compound, space group, system, method, remark, calculated energy gap [eV], experiment
In2Ga3P5, "R3m, #160", at 4 GPa, PBEsol0, -, 2.42, "Ga0.6In0.4P (alloy, F-43m): optical gap 1.85 eV (continuous film 3-3.5 nm thick on GaP(111), ion-implanted and annealed, light absorption edge extrapolation)"
Hf2ZrSiO8, Pmm2, -, PBEsol, -, 1.78, -
GeSi3O8, "Immm, #71", -1.5% uniaxial strain along [010], LDA, -, 3.68, -
LuTaO4, "P-4m2, #115", -, GW (G0W0 from PBE), doubtful, 2.60, -
Cs2LiLaBr6, Fm-3m, on the lattice of Cs2LiLaI6, PBE, -, 3.62, -
Zn2PbGeO6, "R3, #146", -, PBEsol, -, 0.32, -
8H-SiC, P63mc, -0.8% biaxial strain in the (0001) plane, HSE06@PBE, -, 2.65, "unstrained SiC (8H, P63mc): band gap 2.86 eV (indirect, exciton gap)"
GaAs, -, -, GW (G0W0 from PBE), -, 0.97, band gap 1.35 eV (cubic)
LiInSe2, "P3m1, #156", -, WC+SOC, -, 0.00, LiInSe2 (Pna21): band gap 2.85 eV
TiRuO4, "P-42_1m, #113", "+1% biaxial strain in the (100) plane, other dimensions held", LDA, -, 0.00, -
BiNbO4, "Cmmm, #65", -, PBE, -, 1.28, BiNbO4 (phase not stated): band gap 3.5 eV
LaPt2Si, R-3m, on the lattice of LaNi2Si, PW91, -, 0.00, -
Ta2O5, Cmmm, -0.8% uniaxial strain along [001], HSE06@PBE, -, 3.97, Ta2O5 (phase not stated): band gap 4.0 eV (n-type)
K3LaI6, "Fm-3m, #225", -, r2SCAN, -, 3.76, -
LiSbTe2, "R-3m, #166", -, GW (G0W0 from PBE), -, 1.07, -
PdSn, "P6_3/mmc, #194", -, LAK, -, 0.00, "PdSn (B31, Pnma): band gap 0 eV (a metal, no gap)"
VNbO4, "Cmmm, #65", "-4.5% uniaxial strain along [100], other dimensions held", HSE06, -, 0.00, -
tausonite (SrTiO3), -, +3% uniaxial strain along [111], PBE0, -, 3.86, "unstrained SrTiO3 (cubic perovskite, Pm-3m): band gap 3.25 eV"
ScInO3, "R32, #155", -, HSE06, -, 4.47, -
CsKCl2, "R-3m, #166", +0.5% biaxial strain in the (0001) plane, GW (G0W0 from PBE), -, 7.65, -
alpha-Ge3N4, -, +1.5% biaxial strain in the (0001) plane, PBE0, -, 4.28, -
Ba2SnTiO6, "Amm2, #38", -, HSE06+D3(BJ), -, 3.92, -
AgInClBr, "Amm2, #38", -, HSE06, -, 1.96, -
NaAuTe, "P6_3/mmc, #194", +1% uniaxial strain along [0001], PBE+D3(BJ), -, 0.00, -